First-principles data

DFT-r2SCAN run on S on the Ru site at the Σ3 (112)[1-10] symmetric tilt grain boundary of CsCl-type RuAl, 1.15 solute atoms/nm² finished: d_min(S-Ru) = 2.34 Å, d_min(S-Al) = 2.42 Å, net Bader charge of the S solute atom = -1.15 e, increase in normal expansion over the pure, solute-free grain boundary = 0.02 Å